Task: estimate the RPBE on r2SCAN+rVV10 geometries result for single W atom on S-deficient freestanding monolayer 1T-SnS2, one S atom removed from the top surface (remark: not checked against measurements; may not be converged; a trap on the path costs more to leave; from below, a trap on the path costs more to leave).
Answer: out-of-plane diffusion barrier across the sheet from the top side, from the landing site 0.38 eV and E_a for penetration of the sheet from below, from the landing site 0.19 eV